DFT results

When N in an interstitial position in cubic diamond (C) (neutral, 1 unpaired electron) is calculated with HSE06 (remark: from a small supercell, whose images affect the defect strongly), the minimum principal value of the onsite force-constant tensor Φii of the nitrogen atom is 11.2 eV/Å², the on-site IFC of N (intermediate axis) is 74.3 eV/Å² and the maximum principal value of the onsite force-constant tensor Φii of the nitrogen atom is 111 eV/Å².
We ran r²SCAN on an In atom (bonded to 6 O at 2.11 to 2.32 Å) in amorphous InGaO_x (In/Ga = 3/1) (defect-free, quenched sample 4) (remark: such values missed their lab check, which had only other elements; a learned potential made the glass) and found that its ¹¹⁵In C_Q is 114 MHz and its EFG asymmetry parameter η is 0.10.